Simulation summary

MgSn2 (space group R32), In substituting for Mg, 1 in 8 / PBEsol (remark: doubtful) / electronic DOS in a window of about ±0.4 eV centered on the Fermi energy: 0.436 states/eV per atom
LaCu2Sb2 (space group Cmme) / HSE06 / electronic DOS in a window of about ±0.4 eV centered on the Fermi energy: 0.223 states/eV per atom
Ca2Zn6Si3 (space group P31m), neutral Si-on-Zn antisite (4-fold site), 33-atom cell / r2SCAN / electronic DOS in a window of about ±0.4 eV centered on the Fermi energy: 0.178 states/eV per atom
Mg2Pd9In (space group P4/mmm) / PBEsol / electronic DOS in a window of about ±0.4 eV centered on the Fermi energy: 0.837 states/eV per atom
IrGe4 (space group P3121), Ti on the Ir site, on 1 of 6 sublattice sites / r2SCAN / electronic DOS in a window of about ±0.4 eV centered on the Fermi energy: 0.312 states/eV per atom
ScZrN (space group P3m1), O on the N site, on 1 of 9 sublattice sites / OFR2 / electronic DOS in a window of about ±0.4 eV centered on the Fermi energy: 0.753 states/eV per atom
ScZnSn (space group Pnma) / LDA / electronic DOS in a window of about ±0.4 eV centered on the Fermi energy: 0.540 states/eV per atom
Pt3GaO8 (space group R-3m) / HSE06+D3(BJ) / electronic DOS in a window of about ±0.4 eV centered on the Fermi energy: 0.461 states/eV per atom
Zr2C (space group P-3m1), neutral C vacancy, 27-atom simulation cell / r2SCAN / electronic DOS in a window of about ±0.4 eV centered on the Fermi energy: 0.794 states/eV per atom
CoGa4Al (space group I4/mcm), neutral Al antisite on the Ga site, 24-atom simulation cell / r2SCAN / electronic DOS in a window of about ±0.4 eV centered on the Fermi energy: 0.363 states/eV per atom
Sc2RuBi (space group P4/mmm) / r2SCAN+rVV10 / electronic DOS in a window of about ±0.4 eV centered on the Fermi energy: 0.341 states/eV per atom
BaAgPb6 (space group P4/mmm) / LDA / electronic DOS in a window of about ±0.4 eV centered on the Fermi energy: 0.401 states/eV per atom
ZrSnPt3Se10 (space group P3m1) / rMS-RPBEl / electronic DOS in a window of about ±0.4 eV centered on the Fermi energy: 0.146 states/eV per atom
C15 NbCr2, Pb on the Nb site, on 1 of 8 sublattice sites / r2SCAN / electronic DOS in a window of about ±0.4 eV centered on the Fermi energy: 0.883 states/eV per atom
Y7Ni2Te2 (space group Imm2) / HSE06 / electronic DOS in a window of about ±0.4 eV centered on the Fermi energy: 0.639 states/eV per atom
Mg2Sc2Au2AgZn (space group P-4m2), neutral Sc vacancy, 32-atom simulation cell / HSE06 / electronic DOS in a window of about ±0.4 eV centered on the Fermi energy: 0.446 states/eV per atom